DFT results

Nb2SnC MAX phase, r2SCAN lattice parameters and atomic positions / r²SCAN + spin-orbit coupling + Boltzmann transport with a constant mean free path (remark: the same calculation in r2SCAN missed its lab check; a component's sign depends on the scattering that is assumed) / ordinary weak-field Hall coefficient at 295 K (negative if electron-like) (field along a): -3.56 ×10⁻¹⁰ m³/C / ordinary weak-field Hall coefficient at 295 K (negative if electron-like) (field along c): 0.788 ×10⁻¹⁰ m³/C / ordinary weak-field Hall coefficient at 295 K (negative if electron-like) (averaged over directions): -2.11 ×10⁻¹⁰ m³/C
9R Li [R-3m], r2SCAN structure / HSE06 + Boltzmann transport with a constant mean free path (remark: the same calculation in r2SCAN missed its lab check) / ordinary weak-field Hall coefficient at 295 K (negative if electron-like) (field along a): -1.16 ×10⁻¹⁰ m³/C / ordinary weak-field Hall coefficient at 295 K (negative if electron-like) (field along c): -0.798 ×10⁻¹⁰ m³/C / ordinary weak-field Hall coefficient at 295 K (negative if electron-like) (averaged over directions): -1.04 ×10⁻¹⁰ m³/C
hexagonal Sc5Si3 [#193], r2SCAN lattice parameters and atomic positions / HSE06 + Boltzmann transport with a constant mean free path (remark: the same calculation in r2SCAN missed its lab check) / ordinary weak-field Hall coefficient at 295 K (negative if electron-like) (field along a): -3.78 ×10⁻¹⁰ m³/C / ordinary weak-field Hall coefficient at 295 K (negative if electron-like) (field along c): -12.1 ×10⁻¹⁰ m³/C / ordinary weak-field Hall coefficient at 295 K (negative if electron-like) (averaged over directions): -6.56 ×10⁻¹⁰ m³/C
hexagonal CaGaSn [#194], r2SCAN lattice parameters and atomic positions / r²SCAN + Boltzmann transport with a constant relaxation time (remark: this method missed its lab check on Hall coefficients for a constant mean free path; a component's sign depends on the scattering that is assumed) / ordinary weak-field Hall coefficient at 295 K (negative if electron-like) (field along a): -9.40 ×10⁻¹⁰ m³/C / ordinary weak-field Hall coefficient at 295 K (negative if electron-like) (field along c): 5.17 ×10⁻¹⁰ m³/C / ordinary weak-field Hall coefficient at 295 K (negative if electron-like) (averaged over directions): -4.54 ×10⁻¹⁰ m³/C